Compound	Case	Method	Remark	Defect level (+2/+1) above EV of a-Al2O3 [eV]
interstitial O atom in the vicinity of the a-Al2O3/a-SiO2 interface	2.0 Å into the amorphous Al2O3 from interface 1, bonded to 3 Al at charge +2, bonded to 4 Al at charge -2	HISS	one site in one model; the glass itself may hold the carrier; includes a wider rearrangement of the stack; the defect moves or rebonds away from this site; not converged with the cell's size; the same calculation in HSE06 missed its lab check	0.09